First-principles data

H2 adsorbed on methylated amorphous SiO2 (a model of SiOCH), with 2.8 Si-CH3 and 1.4 OH per nm², carrying the product of O-H* + Ru(C6H6)(chd) → O-Ru(C6H6)(chd·H)* (1.45 nm² cell) was studied in transition-state theory on ωB97M-V//r²SCAN+rVV10 (remark: not checked against measurements; one patch of a glass that a learned potential made; the slab may have a lower form), where its log10[k_des,mol (s⁻¹)] at 150 °C equals 12.9, its log10[k_des,mol (s⁻¹)] at 250 °C equals 12.9, its log10[k_des,mol (s⁻¹)] at 350 °C equals 12.8 and its log10[k_des,mol (s⁻¹)] at 450 °C equals 12.8. Within transition-state theory on rev-vdW-DF2//r²SCAN+rVV10, (benzene)(1,3-cyclohexadiene)ruthenium adsorbed on a full inhibitor layer of acetylacetone (enol) (bound by Hacac + NH2* → C5H7O2* + NH3; 3.4 per nm²) on amorphous Si3N4 with 4.3 NH2 and 4.3 NH per nm² (1.16 nm² cell) (remark: not checked against measurements; one patch of a glass that a learned potential made; the slab has a lower form; with estimated vibrations) is found to have a log10[k_des,mol (s⁻¹)] at 150 °C of 12.8. Within transition-state theory on r²SCAN+rVV10, (cyclopentadienyl)tris(dimethylamido)hafnium adsorbed on a full inhibitor layer of aniline (bound by aniline + OH* → C6H6N* + H2O; 4.2 per nm²) on amorphous HfO2 surface with an OH density of 6.7 nm⁻² (slab cell with a surface area of 1.19 nm²) (remark: not checked against measurements; one patch of a glass that a learned potential made; with estimated vibrations) is found to have a log10[k_des,mol (s⁻¹)] at 150 °C of 11.8. Within transition-state theory on optB88-vdW//r²SCAN+rVV10, (1-ethyl-1,4-cyclohexadiene)(ethylbenzene)ruthenium adsorbed on a full inhibitor layer of acetic acid (bound by AcOH → C2H3O2* + ½ H2; 5.6 per nm²) on bare TiN(100) (1.78 nm² cell) (remark: not checked against measurements; its electronic state is in doubt; with estimated vibrations) is found to have a log10[k_des,mol (s⁻¹)] at 150 °C of 11.5 and a log10[k_des,mol (s⁻¹)] at 250 °C of 12.9. Within transition-state theory on ωB97M-V//r²SCAN+rVV10, H2 adsorbed on a full inhibitor layer of benzotriazole (bound by benzotriazole + OH* → C6H4N3* + H2O; 3.6 per nm²) on amorphous Al2O3 surface with an OH density of 7.2 nm⁻² (slab cell with a surface area of 1.11 nm²) (remark: r2SCAN+rVV10 missed its lab check on layers' densities and losses; includes a surface proton's move; one patch of a glass that a learned potential made; the slab has a lower form) is found to have a log10[k_des,mol (s⁻¹)] at 150 °C of 12.9, a log10[k_des,mol (s⁻¹)] at 250 °C of 13.0, a log10[k_des,mol (s⁻¹)] at 350 °C of 13.1 and a log10[k_des,mol (s⁻¹)] at 450 °C of 13.1. Within transition-state theory on HSE06-D3(BJ)//r²SCAN+rVV10, PCl3 adsorbed on H/Si(110) (1 H on each first-layer Si) (slab cell with a surface area of 1.25 nm²) (remark: not checked against measurements) is found to have a log10[k_des,mol (s⁻¹)] at 150 °C of 12.2 and a log10[k_des,mol (s⁻¹)] at 250 °C of 12.9. Tetrakis(dimethylamido)hafnium adsorbed on a full inhibitor layer of 1-hexyne (bound by BuCCH → C6H9* + ½ H2; 6.3 per nm²), less one molecule per cell, on clean Ru(0001) (slab cell with a surface area of 1.57 nm²) was studied in transition-state theory on optB88-vdW//r²SCAN+rVV10 (remark: not checked against measurements; with estimated vibrations), where its log10[k_des,mol (s⁻¹)] at 150 °C equals 11.0 and its log10[k_des,mol (s⁻¹)] at 250 °C equals 12.5. H2 adsorbed on a full inhibitor layer of aniline (bound by aniline → C6H6N* + ½ H2; 2.6 per nm²) on bare Mo(110) (1.54 nm² cell) was studied in transition-state theory on rev-vdW-DF2//r²SCAN+rVV10 (remark: r2SCAN+rVV10 missed its lab check on layers' densities and losses), where its log10[k_des,mol (s⁻¹)] at 150 °C equals 12.6, its log10[k_des,mol (s⁻¹)] at 250 °C equals 12.5, its log10[k_des,mol (s⁻¹)] at 350 °C equals 12.5 and its log10[k_des,mol (s⁻¹)] at 450 °C equals 12.4. Tetrakis(dimethylamido)hafnium adsorbed on a full inhibitor layer of benzenethiol (bound by PhSH → C6H5S* + ½ H2; 5.4 per nm²), less one molecule per cell, on clean Cu(111) (slab cell with a surface area of 1.48 nm²) was studied in transition-state theory on r²SCAN+rVV10 (remark: not checked against measurements; with estimated vibrations), where its log10[k_des,mol (s⁻¹)] at 150 °C equals 12.5. H2 adsorbed on amorphous Ta2O5 with 4.7 OH per square nanometre, following O-H* + MoO2Cl2 → O-MoO2Cl* + HCl (slab cell with a surface area of 1.27 nm²) was studied in transition-state theory on ωB97M-V//r²SCAN+rVV10 (remark: not checked against measurements; one patch of a glass that a learned potential made; the precursor's own reaction is doubtful; the reference surface relaxed to a lower form; the slab has a lower form), where its log10[k_des,mol (s⁻¹)] at 250 °C equals 13.0, its log10[k_des,mol (s⁻¹)] at 350 °C equals 13.0 and its log10[k_des,mol (s⁻¹)] at 450 °C equals 13.0. Tricarbonyl(trimethylenemethane)ruthenium adsorbed on a full inhibitor layer of trimethoxy(propyl)silane (bound by Si(nPr)(OMe)3 + H* → SiC5H13O2* + CH4O; 2.3 per nm²) on monoclinic ZrO2(-111), hydroxylated (4.5 bridging OH per nm²) (slab cell with a surface area of 1.33 nm²) was studied in transition-state theory on HSE06-D3(BJ)//r²SCAN+rVV10 (remark: not checked against measurements; with estimated vibrations), where its log10[k_des,mol (s⁻¹)] at 150 °C equals 11.9 and its log10[k_des,mol (s⁻¹)] at 250 °C equals 13.0. Within transition-state theory on rev-vdW-DF2//r²SCAN+rVV10, bis(tert-butylimido)bis(dimethylamido)molybdenum adsorbed on a full inhibitor layer of ethanol (bound by EtOH → C2H5O* + ½ H2; 6.7 per nm²), less one molecule per cell, on clean W(110) (slab cell with a surface area of 1.48 nm²) (remark: not checked against measurements; the reference layer relaxed to a lower form; with estimated vibrations) is found to have a log10[k_des,mol (s⁻¹)] at 150 °C of 12.7.